DFT results

Within r2SCAN molecular dynamics, the recoil ejection of Mo from the surface of S/Mo(110) at a coverage of 1.2 atoms/nm² (outward kick perpendicular to the surface on the Mo atom (10 Mo-Mo plus 1 Mo-S surface bonds, 1.66 Å below the top atom), 0.84 nm² supercell at 0 K, one trajectory after 7.748 eV recoil) is found to have a rise of the Mo (at 146.1 fs) of 3.55 Å, a rise of the Mo (at 192.81 fs) of 4.04 Å and a rise of the Mo (at 252.26 fs) of 4.52 Å.